First-principles data

With r2SCAN+rVV10, we obtain for tetragonal (P4mm) PbZr0.5Ti0.5O3(001) sandwiched between short-circuited Ir(001) electrodes (16 cation planes thick, ending in (Zr,Ti)O2 below and PbO above, ordered alloy, fcc Ir strained to fit the film, abrupt single-domain model, polarized away from the top interface, at the interface that the polarization points toward) (remark: not checked against measurements) an areal density of O(film)–Ir(electrode) contacts of 9.4 per nm², a minimum d(O–Ir) across the interface (film O, electrode Ir) of 2.10 Å, an avg. contact length, film O to electrode Ir of 2.16 Å, an areal density of Ti(film)–Ir(electrode) contacts of 12.6 per nm², a minimum d(Ti–Ir) across the interface (film Ti, electrode Ir) of 2.71 Å and an avg. contact length, film Ti to electrode Ir of 2.78 Å.